Computed values

Within r²SCAN on r²SCAN+rVV10 geometries, a surface Si atom (bonded to 3 N, and to N of the adsorbate; 0.3 Å below the adsorbate-free surface's top heavy atom; one of 3 alike) beside intact adsorbed Ti(NMe2)4 on clean β-Si3N4(0001) slab (coverage 0.67 per nm²) (remark: the surface is metastable, as it has a lower form; at best metastable, as a reacted form is lower) is found to have an initial-state Bader charge of Si (no core hole) of 3.03 e, a Bader atomic charge q(Si) in the core-hole final state, hole charge counted of 2.92 e and a peak-to-peak variation of the initial-state silicon 2p3/2 shift among like atoms of 0.16 eV.